{"formula": "MoPt3", "sg": "Pmmn", "case": "biaxially strained by +0.8% in the (100) plane", "xc": "PET-OMat-S (machine-learned potential)", "remark": "without LO-TO splitting", "maximum zone-center phonon frequency (no LO-TO splitting) [1/cm]": 187}
{"formula": "ScV5", "sg": "Cmmm", "xc": "PBEsol", "mean density of states in a window of roughly ±0.2 eV centred on EF [states/eV per atom]": 1.548, "VRH shear modulus G [GPa]": 22.57, "Hill Young's modulus EH [GPa]": 64.32, "ν_VRH": 0.425, "polycrystalline longitudinal sound velocity [km/s]": 5.456, "shear sound speed (polycrystalline) [km/s]": 1.973}
{"formula": "TiCr2", "sg": "Fd-3m", "case": "+3.38% shear strain between [001] and [110]", "xc": "HSE06", "mean density of states in a window of roughly ±0.2 eV centred on EF [states/eV per atom]": 0.337, "strain energy Es [meV/atom]": 4.428, "tangential stress [GPa]": 3.290}
{"formula": "SrCa2Cu", "sg": "P4mm", "case": "on the lattice of SrCa2Au", "xc": "TM", "mean density of states in a window of roughly ±0.2 eV centred on EF [states/eV per atom]": 1.006, "Fermi velocity averaged over the Fermi surface [10⁵ m/s]": 3.292}
{"formula": "Y3SbTe2", "sg": "P-3m1", "case": "lattice parameters set to In3SbTe2 values", "xc": "r2SCAN", "ρλ along the c-axis [10⁻¹⁶ Ω m²]": 16.64}
{"formula": "Zr3Au6Fe2Co", "sg": "C2/m", "case": "lattice parameters set to Zr3Ir6Fe2Co values", "xc": "r2SCAN", "remark": "without LO-TO splitting", "maximum zone-center phonon frequency (no LO-TO splitting) [1/cm]": 262}
{"formula": "ZnPt2In", "sg": "Pmm2", "case": "lattice parameters set to MgPt2In values", "xc": "BEEF-vdW", "computed band gap [eV]": 0.00}
{"formula": "Na2CdTe2", "sg": "P3m1", "xc": "SOGGA", "me* [m0]": 0.08}